First-principles data

rev-vdW-DF2 predicts that the splitting of SiHN(CH3)2* into N(CH3)2* and SiH* on the NiSi2(111) surface with silicon as the outermost layer (remark: not checked against measurements) has a ΔEr (each adsorbed species calculated separately) of 0.04 eV.

DD-PBE0 on HSE06 geometries predicts that a Co atom occupying a Ga lattice site (Co_{Ga}) in monoclinic Ga2O3 (charge +1, spin 1/2, on the Ga site with 6 O at a mean 2.00 Å, about Cs symmetry, nucleus: Ga with 4 O at 1.82 to 1.90 Å, 3.3 Å from the atom with the most spin) (remark: the isotropic part lacks core polarization) has an isotropic hf interaction constant a of ⁶⁹Ga of 13.0 MHz and a dipolar hyperfine coupling T(⁶⁹Ga) (A∥ = A_iso + 2T) of 1.75 MHz.

RPBE gives a 5-atom Cu cluster on bare TiN(111), ending in Ti (lowest form found, unreacted with the surface) (remark: the same calculation in r2SCAN+rVV10 missed its lab check; a larger cell may hold a lower, longer shape; the slab's magnetism may be an artefact) an Eb/n relative to isolated adatoms (positive = attractive) of 0.16 eV, an E_f/atom, referenced to the bulk metal of -0.21 eV, an Eb = (E_slab + n E_atom − E_cluster/slab)/n of 3.25 eV and a splitting energy into 3-atom + 2-atom adsorbed clusters of 0.26 eV.

r²SCAN predicts that an In atom (bonded to 4 O; 2.84 Å from the defect) at an O vacancy holding two H (charge +2; as one H on metal and a hydroxyl; the missing O was bonded to 2 Ga and 1 Zn; nearest metals Ga at 1.8 Å, Zn at 1.9 Å, Ga at 2.4 Å, In at 2.8 Å and Zn at 3.6 Å) in amorphous InGaZnO4 (cooled at 270 K/ps) (remark: such values missed their lab check, which had only other elements; a learned potential made the glass; includes a lasting rearrangement of the glass) has a C_Q(¹¹⁵In) of 199 MHz and an asymmetry ηQ of the quadrupole coupling tensor of 0.42.

r2SCAN + T-matrix and Boltzmann transport gives Zr on Si's site in beta-Si3N4 (P63/m) (neutral, 1e20 defects/cm³) (remark: this method missed its lab check; this method makes the pure crystal's conductivity far too high) an average phonon-defect scattering rate at 2 THz due to the mass difference only of 0.79 ns⁻¹, an average phonon-defect scattering rate at 3 THz due to the mass difference only of 6.8 ns⁻¹, an average phonon-defect scattering rate at 4 THz due to the mass difference only of 23 ns⁻¹, an average phonon-defect scattering rate at 6 THz due to the mass difference only of 150 ns⁻¹, an average phonon-defect scattering rate at 8 THz due to the mass difference only of 89 ns⁻¹ and an average phonon-defect scattering rate at 12 THz due to the mass difference only of 59 ns⁻¹.

HSE06 (relaxed in HSE06) gives F_i in a-In-Ga-Zn-O (In:Ga:Zn = 2:3:1) (at a site where it rests at charge -1 as a fluoride ion, with F bonded to In at 2.09 Å, In at 2.23 Å, Fermi level at the conduction band minimum, against ½F2) (remark: a learned potential made the glass; not checked against measurements; one site in one model) a charged-state formation energy (q = -1) of -3.50 eV.

r2SCAN+rVV10 predicts that a single Co atom adsorbed on clean GaAs(110) (remark: it lies within the top layers, so is no ordinary adatom) has a shortest interatomic distance to Ga at the equilibrium adsorption site (lowest in energy) of 2.35 Å, a height above the topmost atom of the clean surface at the most stable adsorption site of -0.84 Å, a Bader partial charge at the energetically preferred site of 0.18 e and an unsigned Hirshfeld spin moment of the adatom in its ground-state adsorption site of 1.34 Bohr magnetons.

PBEsol on rescaled r2SCAN geometries gives MoSi2 (I4/mmm) (remark: not checked against measurements) an area-normalised bulk conductance in the ballistic limit ([001] direction, 300 K) of 0.141 ×10¹⁵ S/m².

LAK predicts that Ir3Ge7 (Im-3m) (r2SCAN structure) (remark: its Fermi surface is small, so slight doping could change this greatly) has a ρλ at constant λ of 273 ×10⁻¹⁶ Ω m².

HISS predicts that interstitial H near the interface of amorphous HfO2 on amorphous InGaZn4O7 (6.4 Å into the amorphous InGaZn4O7 from interface 2, bonded to 1 O at charge +1, bonded to 1 Ga at charge -1, Fermi level at the VBM of amorphous InGaZn4O7, against H2 molecules) (remark: one site in one model; not checked against measurements) has a ΔHf (q = +1) of -3.46 eV, a ΔHf (q = 0) of 2.69 eV and a ΔHf (q = -1) of 4.81 eV.

RPBE-D3//r2SCAN+rVV10 predicts that trisilylamine adsorbed on bare monoclinic ZrO2(-111) (coverage 0.75 per nm², reacted: split into SiH3 (on O) and Si2NH6 (on Zr), 1 Si-N bond opened) (remark: not checked against measurements; other products may be lower) has a ΔE_ads, reactive, from the gas phase (exothermic < 0) of -2.08 eV.

r2SCAN-D4/SMD//B3LYP-D4 predicts that the attack of aqueous HF2⁻ on the SiGe cluster model GeH(GeH3)(SiH3)-GeH3 with cleavage of the Ge–Ge bond (3 further explicit waters, etchant at 1 mol/L, direct path with no adduct) (remark: this method missed its lab check; ωB97M-V's barriers for Ge and SiGe are far above those from measured etch rates) has a Gibbs free energy barrier at 25 °C (largest rise from the reactants or any preceding minimum) of 149.9 kJ/mol and a log₁₀(k_TST/s⁻¹) per bond (25 °C, [etchant] = 1 M) of -13.5.

ωB97M-V//ωB97X-D3(BJ) gives the gas-phase dissociation AlF3(PMe3) → AlF3 + PMe3 (remark: not checked against measurements) a bond dissociation energy (BDE) at 0 K of 1.48 eV.

r2SCAN-D4//PBE0-D3(BJ) predicts that the gas-phase reaction In(NEtMe) → In(NHMe) + C2H4 (remark: not checked against measurements) has an enthalpy of reaction at 298 K of 91.7 kJ/mol.

HSE06 ΔSCF predicts that a Si atom (bonded to 3 O at 1.60 to 1.62 Å and 1 Cl at 2.03 Å; bonded to the added Cl; 3.2 Å into the amorphous SiO2 from the interface) at a Si dangling bond (backed by three O) with added Cl (charge 0; 2.9 Å into the amorphous SiO2 from the interface) in a stack of SiO2 on (001) silicon (remark: atoms' shifts narrowly missed their lab check; one small model of the interface; the frozen core made Si's shifts 12% too large in test molecules; includes this model's interface dipole) has a binding-energy shift of the Si 2p photoemission line from its mean position in the defect-free Si interior of 4.18 eV.

HSE06 gives a Sn atom occupying a Hf lattice site (Sn_{Hf}) in monoclinic HfO2 (P21/c) (in its lowest form at each charge) (remark: the supercell may bias an open shell's anisotropy; not checked against measurements) an E_f(strained) − E_f(unstrained) for q = +1 at EF = E_VBM, hydrostatic ΔV/V0 = -1.5% of 12 meV, an E_f(strained) − E_f(unstrained) for q = +1 at EF = E_VBM, hydrostatic ΔV/V0 = +1.5% of -28 meV, a change in defect formation energy at -2% biaxial strain in the (001) plane for charge state +1, with the Fermi level at the VBM of -78 meV, a change in defect formation energy at +2% biaxial strain in the (001) plane for charge state +1, with the Fermi level at the VBM of -11 meV, a change in defect formation energy at -1% strain under uniaxial stress along [100], charge state +1, Fermi level at the VBM of -6 meV and a change in defect formation energy at +1% strain under uniaxial stress along [100], charge state +1, Fermi level at the VBM of 1 meV.

B2GP-PLYP-D3(BJ)//ωB97X-D3(BJ) predicts that gaseous P(iPr)Cl2 (name: dichloro(isopropyl)phosphine) (remark: not checked against measurements) has an IP_ad of 8.70 eV, an adiabatic electron affinity EA_ad of 0.96 eV and a VDE (anion) of 3.07 eV.

rev-vdW-DF2 on r2SCAN+rVV10 geometries predicts that isolated Ta atom on free-standing monolayer 1H-MoS2 with one ring bounded by three vacant S columns (remark: the same calculation in r2SCAN+rVV10 missed its lab check) has an E_sheet + E_free atom − E_sheet+atom at the most stable site of 8.27 eV, an ETS (through-sheet penetration, free atom = 0) of -6.16 eV, an energy at the global minimum site vs. adatom on the pristine sheet of -5.11 eV and an energy at the through-sheet saddle point with respect to an adatom on the defect-free sheet of -2.99 eV.

r2SCAN+rVV10 predicts that SnO2(110) (rutile, initially clean) following 1:2 O-to-Cl exchange of 0.8 O/nm² (1.29 nm² cell) (remark: from a provisional projection; sensitive to the slab's thickness) has a mean ICOHP per Cl-Sn bond, added Cl with 1 Sn neighbors of -5.59 eV and a mean ICOBI per Cl–Sn bond, added Cl with 1 Sn neighbours of 0.75.

r2SCAN+rVV10 predicts that an orthorhombic (Pca2_1) ZrO2(001) ferroelectric capacitor with Ti-terminated TiN(111) electrodes at zero bias (6 cation planes thick, rock-salt TiN strained to fit the film, abrupt single-domain model, polarization counted from cubic fluorite) (remark: not checked against measurements; the film is so thin that its interfaces distort its middle) has an out-of-plane polarisation at the film centre normalised to the bulk value of 76 %.

RPBE//rev-vdW-DF2 gives the splitting of Al(CH3)ClI* into AlClI* and CH3* on the Al3Ti(110) surface with aluminum as the outermost layer an activation barrier relative to the adsorbed reactant of 0.37 eV and an ETS relative to the gas-phase reactant of -0.62 eV.

CCSD(T)//ωB97X-D3(BJ) gives the gas-phase ion-pair formation e⁻ + SiMe2(vinyl) → SiMe2⁺ + C2H3⁻ + e⁻ (remark: not checked against measurements) a thermodynamic threshold energy at 0 K of 10.26 eV.

HSE06 gives lanthanum-doped ZrO2 in the polar Pca2_1 phase, La on 12.5% of cation sites with compensating V_O on 3.12% of O sites (stress-free, one quasi-random Zr28La4O62 cell) (remark: not checked against measurements; the polar phase is strongly distorted) a computed bandgap energy (counting any defect levels) of 5.3 eV.

LAK + Boltzmann transport with a constant mean free path predicts that B19 WIr (Pmma) (r2SCAN structure, axes b < a < c) (remark: not checked against measurements) has a relative resistivity change in a transverse magnetic field (orbital effect, averaged over three axes, B times mean free path of 100 T nm) of 0.84 %, a relative resistivity change in a transverse magnetic field (orbital effect, averaged over three axes, B times mean free path of 1000 T nm) of 22 %, an orbital contribution to the longitudinal magnetoresistance at Bλ = 100 T nm, averaged over x, y and z of 0.26 % and an orbital contribution to the longitudinal magnetoresistance at Bλ = 1000 T nm, averaged over x, y and z of 5.5 %.